At the r2SCAN+D3(BJ) level, Mg2Cd3SeSTe3 (space group C2221) (remark: doubtful: it includes the strain energy of another functional's geometry) shows a ΔH_mix relative to Mg2Cd3Se2Te3 (I-4m2) and Mg2Cd3S2Te3 (I-4m2) of 0.328 meV/atom.